Simulation summary

At the HSE level, a C dangling bond (backed by three C, a C on a Si site of the top layer) with added NH2 near the interface of SiO2 on the polar faces of 4H-SiC (model 4) (d = 1.1 Å into 4H-SiC, interface 1: SiO2/Si-face 4H-SiC(0001)) (remark: one site in one model; its depth differs with its charge) shows a total spin moment in charge state 0 of 0.00 Bohr magnetons.